Simulation summary

With PBEsol, we obtain for W_4 on α-Al<sub>2</sub>O<sub>3</sub>(0001) with 15.3 μ-OH per nm² (hydroxylated surface) (most stable configuration found, no reaction with the surface) (remark: the same calculation in r2SCAN+rVV10 missed its lab check; may include a change of the surface itself; the intact adatom is only metastable; rests on an intact structure that is metastable against reacting with the surface) a binding energy per atom against isolated adatoms (positive if bound) of 3.86 eV and an energy to detach one atom as an isolated adatom of 5.49 eV.